First-principles data

Hf3SiO8 (P-43m) | DFT-r2SCAN | mean net atomic charge of Hf from Bader analysis 2.75 e | mean net atomic charge of Si from Bader analysis 3.31 e | mean net atomic charge of O from Bader analysis -1.45 e
Fr3As2Br9 (P-3m1) | r2SCAN+rVV10 | mean net atomic charge of Fr from Bader analysis 0.86 e | mean net atomic charge of As from Bader analysis 1.05 e | mean net atomic charge of Br from Bader analysis -0.52 e
V3W2Cr (Cmmm) | DFT-r2SCAN | mean net atomic charge of V from Bader analysis 0.66 e | mean net atomic charge of W from Bader analysis -0.91 e | mean net atomic charge of Cr from Bader analysis -0.15 e
AgMgVO4 (I-4) | DFT-r2SCAN | mean net atomic charge of Ag from Bader analysis 0.70 e | mean net atomic charge of Mg from Bader analysis 1.76 e | mean net atomic charge of V from Bader analysis 2.25 e | mean net atomic charge of O from Bader analysis -1.18 e
BiPO4 (bismuth phosphate) (I4_1/amd) | DFT-r2SCAN | mean net atomic charge of Bi from Bader analysis 2.19 e | mean net atomic charge of P from Bader analysis 3.86 e | mean net atomic charge of O from Bader analysis -1.51 e
Ca2NiSn2 (Pmmn) | DFT-r2SCAN | mean net atomic charge of Ca from Bader analysis 1.36 e | mean net atomic charge of Ni from Bader analysis -0.73 e | mean net atomic charge of Sn from Bader analysis -0.99 e
RbPbScF6 (Imma) | DFT-r2SCAN | mean net atomic charge of Rb from Bader analysis 0.93 e | mean net atomic charge of Pb from Bader analysis 1.62 e | mean net atomic charge of Sc from Bader analysis 2.23 e | mean net atomic charge of F from Bader analysis -0.80 e
GaOF (P2_1/c) | DFT-r2SCAN | mean net atomic charge of Ga from Bader analysis 2.08 e | mean net atomic charge of O from Bader analysis -1.31 e | mean net atomic charge of F from Bader analysis -0.77 e
NiRh2S2 (Ibam) | DFT-r2SCAN | mean net atomic charge of Ni from Bader analysis 0.36 e | mean net atomic charge of Rh from Bader analysis 0.29 e | mean net atomic charge of S from Bader analysis -0.47 e
Ca2ZnP (Amm2) | DFT-r2SCAN | mean net atomic charge of Ca from Bader analysis 1.36 e | mean net atomic charge of Zn from Bader analysis -0.96 e | mean net atomic charge of P from Bader analysis -1.77 e
Ti2Ni9Rh (P4/mmm) | DFT-r2SCAN | mean net atomic charge of Ti from Bader analysis 1.45 e | mean net atomic charge of Ni from Bader analysis -0.29 e | mean net atomic charge of Rh from Bader analysis -0.30 e
ScTiCu4 (P4/mmm) | DFT-r2SCAN | mean net atomic charge of Sc from Bader analysis 1.51 e | mean net atomic charge of Ti from Bader analysis 1.35 e | mean net atomic charge of Cu from Bader analysis -0.71 e
Nb6RhPt5 (Immm) | DFT-r2SCAN | mean net atomic charge of Nb from Bader analysis 1.11 e | mean net atomic charge of Rh from Bader analysis -0.79 e | mean net atomic charge of Pt from Bader analysis -1.18 e
SrCaMg (I4mm) | DFT-r2SCAN | mean net atomic charge of Sr from Bader analysis 1.03 e | mean net atomic charge of Ca from Bader analysis 0.75 e | mean net atomic charge of Mg from Bader analysis -1.78 e
Sc9GaAl2 (P4/mmm) | DFT-r2SCAN | mean net atomic charge of Sc from Bader analysis 0.93 e | mean net atomic charge of Ga from Bader analysis -2.37 e | mean net atomic charge of Al from Bader analysis -2.37 e
TlAgCeF6 (P-31c) | DFT-r2SCAN | mean net atomic charge of Tl from Bader analysis 0.93 e | mean net atomic charge of Ag from Bader analysis 0.81 e | mean net atomic charge of Ce from Bader analysis 2.61 e | mean net atomic charge of F from Bader analysis -0.73 e
KPbCoCl5 (C2/c) | r2SCAN+U+rVV10 | mean net atomic charge of K from Bader analysis 0.88 e | mean net atomic charge of Pb from Bader analysis 1.35 e | mean net atomic charge of Co from Bader analysis 1.24 e | mean net atomic charge of Cl from Bader analysis -0.69 e
Zn(NH3)2Se4 (P21) | r2SCAN+rVV10 | mean net atomic charge of Zn from Bader analysis 0.99 e | mean net atomic charge of N from Bader analysis -1.19 e | mean net atomic charge of H from Bader analysis 0.42 e | mean net atomic charge of Se from Bader analysis -0.28 e
TiW2Mn (F-43m) | DFT-r2SCAN | mean net atomic charge of Ti from Bader analysis 1.27 e | mean net atomic charge of W from Bader analysis -0.59 e | mean net atomic charge of Mn from Bader analysis -0.08 e
ErCoGe2 (Cmcm) | DFT-r2SCAN | mean net atomic charge of Er from Bader analysis 1.65 e | mean net atomic charge of Co from Bader analysis -0.58 e | mean net atomic charge of Ge from Bader analysis -0.53 e
SrZnAl3 (I4mm) | DFT-r2SCAN | mean net atomic charge of Sr from Bader analysis 1.32 e | mean net atomic charge of Zn from Bader analysis -1.43 e | mean net atomic charge of Al from Bader analysis 0.04 e
VO2 (vanadium dioxide) (Pbca) | r2SCAN+U | mean net atomic charge of V from Bader analysis 2.22 e | mean net atomic charge of O from Bader analysis -1.11 e
Cs2RbPu3F12 (R-3m) | r2SCAN+U | mean net atomic charge of Cs from Bader analysis 0.94 e | mean net atomic charge of Rb from Bader analysis 0.92 e | mean net atomic charge of Pu from Bader analysis 2.29 e | mean net atomic charge of F from Bader analysis -0.81 e
Cs4FeO4 (P21/c) | r2SCAN+U | mean net atomic charge of Cs from Bader analysis 0.81 e | mean net atomic charge of Fe from Bader analysis 1.74 e | mean net atomic charge of O from Bader analysis -1.25 e